{"formula": "Ru(10-15) slab with adsorbed Al(acac)(CH₃)₂", "case": "acac: acetylacetonate", "xc": "rev-vdW-DF2", "remark": "this method missed its lab check; some starts fell apart, so it may be short-lived", "surface binding energy of the adsorbate, Eb (negative if bound) [eV]": -2.89, "formation energy referenced to solid Al and gas-phase CH₄, H₂O and H₂ [eV]": 1.78}
{"formula": "Mo", "sg": "Im-3m", "case": "Zn on Mo's site at the top of the slip by 1/2[1-11] on (110)", "xc": "RPBE on r²SCAN geometries", "remark": "not checked against measurements", "ΔE_seg (site adjacent to the fault plane, nearest position, negative = segregation favored) [eV]": -0.527}